Simulation summary

Calculations on the band of the Si-H stretch of SiH bonded to three Si (2 modes per cell) at the reacting site after the step Cl* + H* → HCl(g) (at two bonded surface atoms (Si-Cl and Si-H)) on otherwise H-covered Si(110) (1.3 nm² cell) with r²SCAN+rVV10 (remark: not checked against measurements; this method's intensities are noisy on Si and Ge, and weak ones by twofold or more; the product may have lower forms) yield an IR band intensity per simulation cell (electric field along the surface normal) of 20 km/mol.
With PBEsol, we obtain for the band of the scissor of NH2 bonded to Si (2 modes per cell) at the reacting site before the step N-H* + SiMe3Cl → N-SiMe3* + HCl on NH₂/NH-terminated β-Si₃N₄(0001) (6.0 NH₂ nm⁻², 6.0 NH nm⁻²) (in-plane cell area of 1.5 nm²) (remark: not checked against measurements; rough, from few k-points) an infrared intensity per cell, sum of the two in-plane polarizations of 24 km/mol.
Calculations on the band of the bend of OH bonded to Si (one mode per cell) at the reacting site after the step O-H* + SiMe3Cl → O-SiMe2Cl* + CH4 on a-SiO₂ surface at a coverage of 4.1 OH/nm² (in-plane cell area of 1.5 nm²) with r²SCAN+rVV10 (remark: not checked against measurements; one small patch, and a learned potential made the glass; the product may have lower forms) yield an IR band intensity per simulation cell (electric field along the surface normal) of 11 km/mol.